Calculated properties

Calculations on an O atom (bonded to 1 In and 2 Ga; 3.66 Å from the defect) at interstitial H (charge -1; as H on metal; nearest metals Zn at 1.8 Å, Zn at 2.0 Å, Ga at 2.0 Å, Ga at 2.8 Å and Zn at 3.1 Å) in melt-quenched amorphous InGaZnO₄ (quench rate 3 K/ps) with DFT (r2SCAN) (remark: not checked against measurements; a learned potential made the glass; usually not the lowest form at this charge; without the cell's charged background, about 0.2 eV higher per unit of positive charge; with the core hole its sign may differ) yield an initial-state chemical shift of the O 1s binding energy from its mean in the defect-free film of -0.05 eV and an initial-state chemical shift of the O 1s XPS binding energy from the same atom's defect-free value of -0.07 eV.